Simulation summary

With r²SCAN, we obtain for an In atom (with a share of the trapped electrons; neighbours O at 2.10, 2.14 and 2.21 Å; nearest metal Zn at 2.63 Å; 4.96 Å from the defect) at interstitial H (charge -1; as a hydroxyl; nearest metals Zn at 2.4 Å, In at 2.7 Å, Ga at 3.0 Å, Zn at 3.4 Å and Zn at 4.0 Å) in low-density amorphous InGaZnO4 (4.75 g/cm³) (remark: a learned potential made the glass; metals trap two of the electrons, and in HSE06 such forms are almost never as stable as charge +1; includes a lasting rearrangement of the glass) a gain of s electrons in the atom's sphere (relative to the same atom without the defect) of 0.16.